{"compound": "AuZn3", "space_group": "Pm-3m", "method": "HISS", "electronic density of states near the Fermi level (within about 0.2 eV) [states/eV per atom]": 0.194, "⟨v_F⟩ [10⁵ m/s]": 15.93}
{"compound": "Lu (lutetium)", "space_group": "No. 194", "system": "+3% (112̄0) biaxial strain", "method": "HSE06 hybrid DFT", "electronic density of states near the Fermi level (within about 0.2 eV) [states/eV per atom]": 1.617, "⟨v_F⟩ [10⁵ m/s]": 3.112, "strain energy [meV per atom]": 11.25, "mean in-plane stress σ_∥ (positive = tensile) [GPa]": 2.051}
{"compound": "RhPt₂Zn₄", "space_group": "No. 139", "method": "r2SCAN meta-GGA", "remark": "doubtful", "electronic density of states near the Fermi level (within about 0.2 eV) [states/eV per atom]": 0.307}
{"compound": "ScCoSi", "space_group": "P4/nmm", "system": "on the lattice of LuCoSi", "method": "optB88-vdW+U", "electronic density of states near the Fermi level (within about 0.2 eV) [states/eV per atom]": 0.797}
{"compound": "Sn2C", "space_group": "I-4m2", "method": "WC", "electronic density of states near the Fermi level (within about 0.2 eV) [states/eV per atom]": 0.367}
{"compound": "HfPdZn₂", "space_group": "No. 123", "method": "DFT-LDA", "electronic density of states near the Fermi level (within about 0.2 eV) [states/eV per atom]": 0.591, "⟨v_F⟩ [10⁵ m/s]": 5.368}
{"compound": "BaAgGe₃", "space_group": "No. 107", "method": "DFT (PBEsol)", "electronic density of states near the Fermi level (within about 0.2 eV) [states/eV per atom]": 0.226, "orientationally averaged unscreened plasma frequency [eV]": 4.878, "in-plane Drude plasma frequency [eV]": 5.776, "intraband plasma frequency ω_p (E ∥ c) [eV]": 2.162, "(ρλ)_avg over directions [10⁻¹⁶ Ω m²]": 20.90, "basal-plane ρλ [10⁻¹⁶ Ω m²]": 15.21}
{"compound": "IrAg₇", "space_group": "No. 225", "method": "optB86b-vdW", "electronic density of states near the Fermi level (within about 0.2 eV) [states/eV per atom]": 0.401}